According to r²SCAN, NaO2Cl (space group #15) (uniaxially strained by -0.5% along [001]) has a largest Na–ligand distance in the first coordination shell of 2.498 Å and an average strain perpendicular to the loading direction of 0.137 %.